| formula | space group | system | method | remark | result |
|---|---|---|---|---|---|
| interstitial O near the interface of amorphous Al2O3 on amorphous SiO2 | - | 5.5 Å into the amorphous Al2O3 from interface 2, bonded to 1 O at charge +2, bonded to 2 Al at charge -2, Fermi level at the VBM of amorphous Al2O3, against O2 molecules | HISS | one site in one model; not converged with the cell's size; an unsure charge correction; not checked against measurements | formation energy of the defect with charge q = +2 -2.78 eV |
| OsAl | Pm-3m | Be on Os's site, rich limits set by the pure elements or spontaneous vacancies, ignoring other compounds | r2SCAN | not checked against measurements | dissolution energy of Be from bulk Be (Os-rich) 0.70 eV; dissolution energy of Be from bulk Be (Al-rich) -0.18 eV |